Calculated properties

compound; symmetry; theory; result
orthorhombic ReSm₃O₇; Amm2; DFT-r2SCAN; "modulus of rigidity 67.3 GPa; E-modulus 173 GPa; Poisson ratio 0.28; density 8.25 g/cm^3; hydrostatic bulk modulus 121 GPa; A^U 0.67"
tetragonal Ir₆FeCr; P4/mmm; DFT-r2SCAN; "bare plasma frequency ωpl 5.41 eV; rms band velocity at the Fermi level 4.34 ×10⁵ m/s; ρ0λ product 8.19 ×10⁻¹⁶ Ω m²; ħω_p,min 5.11 eV; plasma frequency along the direction where it is highest 5.56 eV; product of resistivity and electron mean free path along the most favourable axis 8.01 ×10⁻¹⁶ Ω m²"
CaScIrO6; P-31c; DFT-r2SCAN; "bare plasma frequency ωpl 1.14 eV; rms band velocity at the Fermi level 1.20 ×10⁵ m/s; ρ0λ product 47.8 ×10⁻¹⁶ Ω m²; ħω_p,min 0.93 eV; plasma frequency along the direction where it is highest 1.48 eV; product of resistivity and electron mean free path along the most favourable axis 29.2 ×10⁻¹⁶ Ω m²"
trigonal RuGaAcO₆; P3̄1c; DFT-r2SCAN; calculated electronic band gap 0.32 eV
monoclinic C₁₈H₁₅N₃O; P2₁; r2SCAN+rVV10 shifted to the HSE06 gap; "long-wavelength limit of the optical refractive index n∞ 1.86; ε∞ 3.45; refractive index at 589 nm 1.94; Δn (long-wavelength limit) 0.443; birefringence at a wavelength of 589 nm 0.551; νd 13"
YSi3N5; P212121; DFT-r2SCAN; Eg (r2SCAN, no SOC) 4.32 eV
orthorhombic PdNiMg₂Ge₂; Ibam; DFT-r2SCAN; density of states at the Fermi energy 0.50 per eV per atom
trigonal TbPbKBr₆; P3̄1c; r2SCAN+rVV10; "electron DOS effective mass 4.8 mₑ; NC (300 K) 2.6e+20 per cm³; energy separation between the two lowest conduction bands 0.00 eV; effective hole mass 6.0 mₑ; valence-band density-of-states effective mass 11 mₑ; effective DOS Nv (T = 300 K) 8.7e+20 per cm³"